First-principles data

* VCr [Imma], (001) surface, 8.3 Å film: PBEsol work function 4.96 eV
* Zr₂Rh₂Au(100) surface [P4/mbm], 11.0 Å film: HSE06 (remark: doubtful: the cells may differ in a second way, such as a distortion that only some of them made, so their differences needn't come from the stated change) work function 3.57 eV
* Ba₃SnCl₂(010) surface [Immm], 9.9 Å film: MS-B86bl work function 1.90 eV
* Sr8Ca [I4/mmm], (001) surface, 8.8 Å film: HISS work function 2.58 eV
* SrCaPdGa(110) surface [Amm2], 10.7 Å film: HSEsol work function 3.07 eV
* Fe2IrRh6 [C2/m], (100) surface, 12.4 Å film: r2SCAN (remark: doubtful) work function 4.91 eV
* La6PSb5 [C2/m], (010) surface, 13.5 Å film: HSEsol work function 3.81 eV
* BaRh₂In(112̄0) surface [R3̄m], 6.9 Å film: HSE06 work function 3.20 eV
* Ni₃Ge(001) surface [Pmmn], 8.6 Å film: LDA work function 5.03 eV
* ZrTi2V2N5 [I4/mmm], (110) surface, 4.2 Å film: r2SCAN+rVV10 work function 2.79 eV
* BaV₂CoO₈(101̄0) surface [P3̄], 8.9 Å film: PBEsol (remark: doubtful) work function 6.73 eV
* SrRhZn(100) surface [P4/nmm], 6.7 Å film: HSE06 (remark: doubtful) work function 3.17 eV
* Co₄Pt₃(001) surface [I4/mmm], 12.5 Å film: r2SCAN+rVV10 work function 5.58 eV
* Ti₂PSe₂ [R3̄m], two-dimensional crystal, 3 layers: HSE06+D3(BJ) work function 5.35 eV
* Nb₂W(001) surface [I4/mmm], 4.9 Å film: SG4 work function 3.50 eV
* HfNb₂Sn(100) surface [P2₁/m], 8.5 Å film: PBEsol work function 4.03 eV
* CrIrAl₂(110) surface [Fm3̄m], 8.5 Å film: HSE06 work function 4.95 eV
* MgIn₆Sn₂(112̄0) surface [P3̄m1], 10.3 Å film: mTASK (remark: doubtful) work function 3.35 eV
* V₄Fe₄Ir₅(100) surface [I4/m], 4.7 Å film: r2SCAN (remark: doubtful) work function 4.41 eV
* NiCu2Al2, (010) film, about 7 Å thick ({001} on the underlying tetragonal axes), with In for the outermost Al: r2SCAN work function 4.45 eV
* Nb₃Al₂(100) surface [P4/mbm], 13.9 Å film: PBEsol work function 4.29 eV
* Cr [Im-3m], (311) surface, 8.9 Å film: HSE06 work function 3.99 eV; vs experiment: Cr (bcc, Im-3m): work function 4.6 eV
* CaY3 [P63/mmc], (10-11) surface, 8.5 Å film: MGGAC work function 3.11 eV
* La₆CuSe₅(010) surface [C2/m], 12.7 Å film: r2SCAN work function 2.56 eV